{"formula": "beta-Ga2O3", "sg": "C2/m", "case": "interstitial O next to interstitial O, charge 0, on the O site with 3 Ga at 1.84 to 1.94 Å, atom: O with 1 O at 1.47 Å and 1 Ga at 1.89 Å, part of the defect", "xc": "DFT (r2SCAN)", "ground-state q_Bader(O) [e]": -0.66}
{"formula": "bare monoclinic HfO2(-111)", "case": "surface O atom (bonded to 2 Hf, and to Cl of the adsorbate; 0.1 Å above the adsorbate-free surface's top heavy atom) beside reacted Cl2 (split into Cl (on O) and Cl (on Hf)), coverage 0.76 per nm²", "xc": "r2SCAN on r2SCAN+rVV10 geometries", "remark": "other products may be lower; less sure, as electrons probably drifted into a level that the hole pulls down", "QTAIM charge of O in the presence of the core hole, including the hole's charge [e]": -0.57}
{"formula": "non-crystalline SiO₂ carrying 4.1 OH per nm² of surface", "case": "O atom (in a molecule with no bond to the surface; bonded to C; one of 6 alike) of intact adsorbed Mo(CO)6, adsorption density 0.69 nm⁻²", "xc": "r2SCAN on r2SCAN+rVV10 geometries", "remark": "one small patch, and a learned potential made the glass; the surface is metastable, as it has a lower form", "Bader atomic charge q(O) in the electronic ground state [e]": -1.14, "QTAIM charge of O in the presence of the core hole, including the hole's charge [e]": -0.67, "increase in the adsorbate's Bader electron population with the core hole (an overestimate of the charge transfer)": 0.04, "range of initial-state O 1s core-level shifts among like atoms (max − min) [eV]": 0.35}
{"formula": "bixbyite In2O3", "sg": "Ia-3", "case": "Mo on In's site, charge +3, on the In site with 6 O at 2.13 to 2.23 Å, atom: O with 1 Mo at 1.86 Å and 3 In at 2.36 to 2.44 Å, 1.9 Å from the defect", "xc": "DFT (r2SCAN)", "ground-state q_Bader(O) [e]": -1.12, "change in O Bader charge relative to the perfect crystal [e]": 0.17}
{"formula": "bare non-crystalline InGaZnO₄", "case": "surface O atom (bonded to Ga, Zn and In, and to Hf of the adsorbate; 1.7 Å below the adsorbate-free surface's top heavy atom) beside intact adsorbed Hf(NMe2)4, adsorption density 0.86 nm⁻²", "xc": "r2SCAN on r2SCAN+rVV10 geometries", "remark": "one small patch, and a learned potential made the glass; partly dissociated, with a bond stretched by over 18%", "Bader atomic charge q(O) in the electronic ground state [e]": -1.33, "QTAIM charge of O in the presence of the core hole, including the hole's charge [e]": -0.83}
{"formula": "ordered Hf₀.₅Zr₀.₅O₂", "sg": "No. 7", "case": "defect pair of H at an interstitial site and the O self-interstitial, +1 charge state, polar o-phase, Hf and Zr ordered on alternate (001) planes, O site with O–Zr = 2.04–2.16 Å (×2) and O–Hf = 2.13 Å (×1)", "xc": "DFT (r2SCAN)", "atoms-in-molecules (AIM) charge of one oxygen atom 0.9 Å from the defect's center [e]": -1.33, "atoms-in-molecules (AIM) charge of one oxygen atom 1.6 Å from the defect's center [e]": -0.71, "atoms-in-molecules (AIM) charge of one zirconium atom 1.7 Å from the defect's center [e]": 2.64, "atoms-in-molecules (AIM) charge of one oxygen atom 2.1 Å from the defect's center [e]": -1.34, "atoms-in-molecules (AIM) charge of one hafnium atom 2.2 Å from the defect's center [e]": 2.66, "atoms-in-molecules (AIM) charge of one oxygen atom 2.7 Å from the defect's center [e]": -1.34}
{"formula": "bare MgO(100)", "case": "surface O atom (bonded to 5 Mg, and to Si of the adsorbate; 0.2 Å above the adsorbate-free surface's top heavy atom) beside intact adsorbed SiH3(NiPr2), coverage 0.71 per nm²", "xc": "r2SCAN on r2SCAN+rVV10 geometries", "Bader atomic charge q(O) in the electronic ground state [e]": -1.70, "QTAIM charge of O in the presence of the core hole, including the hole's charge [e]": -0.99}
{"formula": "F-terminated Si(100)-(2×1) (one F per dimer atom)", "case": "O atom (in C2H4O2; bonded to C, and to Si of the surface) of reacted acetic acid (inserted into a surface Si-Si bond), adsorption density 0.85 nm⁻²", "xc": "r2SCAN on r2SCAN+rVV10 geometries", "remark": "other products may be lower", "Bader atomic charge q(O) in the electronic ground state [e]": -1.40, "QTAIM charge of O in the presence of the core hole, including the hole's charge [e]": -0.82, "increase in the adsorbate's Bader electron population with the core hole (an overestimate of the charge transfer)": 0.30}
{"formula": "Ir", "sg": "No. 225", "case": "O bound to a monovacancy, O at a site neighboring 3 Ir", "xc": "DFT (r2SCAN)", "O Bader charge [e]": -0.79, "volume of the O atom's Bader basin [Å^3]": 8.7}
{"formula": "corundum (Al₂O₃)", "case": "defect pair of a Zn-for-Al substitution and an O-site vacancy, charge +1, atom: O with 3 Al at 1.80 to 1.97 Å and 1 Zn at 2.10 Å, 2.1 Å from the defect", "xc": "DFT (r2SCAN)", "ground-state q_Bader(O) [e]": -1.61, "change in O Bader charge relative to the perfect crystal [e]": 0.07}
{"formula": "hexagonal La₂O₃", "sg": "No. 164", "case": "Al-for-La substitution, charge 0, atom: O with 1 Al at 1.79 Å and 3 La at 2.54 to 2.65 Å, 1.8 Å from the defect", "xc": "DFT (r2SCAN)", "ground-state q_Bader(O) [e]": -1.53, "change in O Bader charge relative to the perfect crystal [e]": -0.17}
{"formula": "ZnO", "case": "H at an interstitial site, charge state +1", "xc": "DFT (r2SCAN)", "atoms-in-molecules (AIM) charge of one oxygen atom 4.3 Å from the defect's center [e]": -1.30, "avg. Bader charge (3 Zn sites, 4.4 Å from defect center) [e]": 1.26}
{"formula": "clean (101̄0)-oriented AlN surface", "case": "O atom (bonded to H and C, and to Al of the surface) of intact adsorbed EtOH, adsorption density 1.08 nm⁻²", "xc": "r2SCAN on r2SCAN+rVV10 geometries", "remark": "at best metastable, as a reacted form is lower", "Bader atomic charge q(O) in the electronic ground state [e]": -1.31, "QTAIM charge of O in the presence of the core hole, including the hole's charge [e]": -0.84, "increase in the adsorbate's Bader electron population with the core hole (an overestimate of the charge transfer)": 0.19}
{"formula": "additional O atom in a-Ru₃₇Ta₃₇N₂₆", "case": "in one cell, at the highest saddle of the easiest endless path, with nearby atoms Ta 1.97, Ta 1.97, Ru 2.18 Å away", "xc": "DFT (r2SCAN)", "remark": "a learned potential made the glass", "net Bader charge of the oxygen atom [e]": -1.22, "approximate partial volume of O [Å^3]": 12.3, "largest shift in a host atom's position (one ruthenium atom) [Å]": 0.42}
{"formula": "Mo(110)-(2×1)-O (θ = 1/2, 3-fold hollow sites)", "case": "O atom (in C5MoO5; bonded to C, and to Mo of the surface; O-C 1.25 Å, O-surface Mo 2.17 Å) of reacted Mo(CO)6 (split into C5MoO5 (on Mo and O) and CO (on Mo)), adsorption density 0.89 nm⁻²", "xc": "r2SCAN on r2SCAN+rVV10 geometries", "remark": "other products may be lower", "Bader atomic charge q(O) in the electronic ground state [e]": -1.15, "QTAIM charge of O in the presence of the core hole, including the hole's charge [e]": -0.77, "increase in the adsorbate's Bader electron population with the core hole (an overestimate of the charge transfer)": 0.90}
{"formula": "orthorhombic-phase Hf₀.₅Zr₀.₅O₂ layer contacted on both sides by tungsten (001)", "case": "O atom (bonded to 1 Zr at 1.90 Å and 1 W at 1.91 Å with an angle of 142°; 1.7 Å into the orthorhombic Hf0.5Zr0.5O2 from the electrode's outer plane that the polarization points away from) in a stack", "xc": "DFT (r2SCAN)", "remark": "one small model of the interface", "net atomic charge of O from Bader analysis of the ground state [e]": -1.25, "electron accumulation on the atom upon its core ionization, counted over bands within approx. 1 eV of the Fermi level": -0.01}